Simulation summary

According to ωB97X-D3(BJ), the activated complex in the gas-phase protolytic reaction between Ga(CH<sub>3</sub>)<sub>2</sub>I and HI that yields Ga(CH<sub>3</sub>)I<sub>2</sub> and CH<sub>4</sub> (singlet reaction channel) has a d(Ga–C) of the breaking bond of 2.08 Å, a Ga-C Mayer bond order (breaking bond) of 0.77, a d(H–I) of the breaking bond of 1.80 Å, a H-I Mayer bond order (breaking bond) of 0.60, a bond-forming Ga···I distance of 2.82 Å and a Mayer bond order (MBO) of the Ga–I bond being formed of 0.42. At the ωB97X-D3(BJ) level, the gas-phase protolysis Ga(CH3)3 + HBr → Ga(CH3)2Br + CH4 shows a reacting Ga-C bond length in reactant 1 of 1.97 Å, a Ga–C Mayer bond order in the first reactant (reacting bond) of 1.03, a Hirshfeld atomic charge on gallium in reactant 1 of 0.52 e, an internuclear distance of the reacting H–Br bond in the second reactant of 1.42 Å and a Mayer bond index for the H-Br bond that reacts in the second reactant of 0.99.